amorphous InGaZnO<sub>4</sub> generated with a cooling rate of 3 K/ps, O atom (bonded to 1 In, 1 Ga and 1 Zn; 2.56 Å from the defect) at an O vacancy holding one H (charge -1; as H on metal; the missing O was bonded to 2 In, 1 Ga and 1 Zn; nearest metals Zn at 1.7 Å, Ga at 1.7 Å, In at 2.0 Å, In at 2.3 Å and Zn at 3.2 Å) by r2SCAN meta-GGA (remark: such values missed their lab check; a learned potential made the glass; it may ionize in a larger cell; metals trap two of the electrons, and in HSE06 such forms are almost never as stable as charge +1) → quadrupole coupling C_Q of ¹⁷O 4.89 MHz, field-gradient asymmetry η 0.64
wurtzite AlN in P63mc, Be on Al's site next to a vacancy of Al, net spin 0 μB at charge 0 and 1 μB at charge -1 by r2SCAN + one-dimensional multiphonon theory with HSE06 coupling (remark: the spin is unsure; may be a broken-symmetry spin state; other routes probably dominate; such values missed their lab check badly, and real capture can be far faster) → direct multiphonon capture cross-section at 300 K (hole capture at charge -1) 9.8e-15 cm²
Ni in place of one Rh atom in the top plane of the stepped Rh(211) surface by rev-vdW-DF2 (remark: this method missed its lab check on pure metals) → substitution energy (Ni taken from ferromagnetic solid Ni, Rh returned to solid Rh) -0.14 eV, segregation energy (from the like site 4.5 Å deep, negative if this site is favored) -0.36 eV
alpha-quartz SiO2 in P3221, interstitial Li, charge 0, spin 1/2, about C1 symmetry, nucleus: O with 2 Si at 1.60 to 1.61 Å, 3.46 Å from the atom with the most spin by r2SCAN on HSE06 geometries (remark: this charge is never the stable one; its structure isn't quite that of the measured centre; in a test radical the isotropic part was over 25% off the all-electron value) → isotropic ¹⁷O hyperfine coupling a -22.6 MHz, axial ¹⁷O hyperfine coupling b (A∥ = a + 2b) -1.57 MHz